Computed values

formula, space group, case, theory, remark, result
Ba2DyNbO6, Fm-3m, "Cl substituting for O, 8.33% Cl", DFT (r2SCAN), doubtful: the cell isn't fully relaxed, electronic density of states near the Fermi level (within about 0.4 eV) 0.441 states/eV per atom; spin polarisation near the Fermi level -61.70 %; net μ_spin per cell 9.045 Bohr magnetons; maximum local spin moment 4.713 Bohr magnetons
Hf4ZnN2, P21/m, "neutral H interstitial, 28-atom cell", DFT (r2SCAN), -, largest displacement of a host atom 0.050 Å
Sr3Al2Ge2, -, "film, in (010) orientation,, about 7 Å thick, with Sn for the outermost Al", DFT-PBEsol, -, electronic density of states near the Fermi level (within about 0.2 eV) 0.785 states/eV per atom
Si7C4Ge3, P1, "nitrogen substitutional on carbon (site 1 of 4), 1 in 8", BEEF-vdW, -, electronic density of states near the Fermi level (within about 0.4 eV) 0.165 states/eV per atom
Ta2WMoN4, P3m1, "neutral tantalum vacancy defect (site 2 of 2), 32-atom cell", DFT (r2SCAN), -, average outward displacement of the defect's nearest neighbors 0.015 Å; largest displacement of a host atom 0.110 Å
Sr3CaO4, Pm-3m, -, DFT-PBEsol, -, enthalpy of formation -2.86 eV atom⁻¹
Mn2FePt2Ni7, Cmmm, "neutral nickel vacancy defect (next to 4 Mn, 4 Ni and 4 Pt), 24-atom cell", DFT (r2SCAN), -, electronic density of states near the Fermi level (within about 0.4 eV) 0.615 states/eV per atom; spin polarisation near the Fermi level -37.62 %; net μ_spin per cell 31.86 Bohr magnetons; maximum local spin moment 3.845 Bohr magnetons
MgGa2, -, "film, in (0001) orientation,, about 10 Å thick, with In for the outermost Ga", DFT (r2SCAN), doubtful, electronic density of states near the Fermi level (within about 0.2 eV) 0.368 states/eV per atom
Sn4Se3STe4, Cm, -, hybrid DFT (HSE06), doubtful: it includes the strain energy of another functional's geometry, enthalpy of formation -0.21 eV atom⁻¹
Ca2ScBiO6, P21/c, "(010) slab, 11.5 Å film", DFT (r2SCAN), -, E_surf 1.34 J/m2
FrCrSe2, -, "(11-20) film, about 8 Å thick (on the ordered crystal's own axes), with Na for the outermost Fr", DFT-PBEsol, doubtful: the gap is so narrow that the bands may be crossed or inverted, computed bandgap 0.10 eV
Sc6ZnAl5, Cmmm, "neutral scandium vacancy defect (14-fold site), 36-atom cell, from the pure elements", hybrid DFT (HSE06), doubtful: it includes the strain energy of another functional's geometry, energy of formation 1.66 eV